[GGA-PBEsol] MnFeGe in Pmmn, (010) surface, 7.5 Å film: density of states within about 0.2 eV of the Fermi level = 0.775 states/eV per atom, spin polarisation near the Fermi level = -32.13 %, largest spin moment on one atom = 3.120 μB
[BEEF-vdW] La2Pt6Zn in P-3m1, (0001) surface plane, 18.2 Å film: density of states within about 0.2 eV of the Fermi level = 0.291 states/eV per atom
[LDA] Ru2CoAl2 in I4/mmm, (001) surface plane, 14.0 Å film: density of states within about 0.2 eV of the Fermi level = 0.966 states/eV per atom, spin polarisation near the Fermi level = -18.57 %, largest spin moment on one atom = 1.729 μB, magnetocrystalline anisotropy (positive for an easy axis) = 0.046 meV/atom, magnetocrystalline anisotropy per area of the film (positive for an easy axis) = 0.809 mJ/m², orbital moment of the most magnetic element = 0.097 μB
[HSE] Sc2NO in C2/c, (001) surface plane, 4.4 Å film: density of states within about 0.2 eV of the Fermi level = 0.455 states/eV per atom